[optB86b-vdW] intermetallic SnAl₇ (P4/mmm, No. 123): average volume per atom = 18.0 Å^3/atom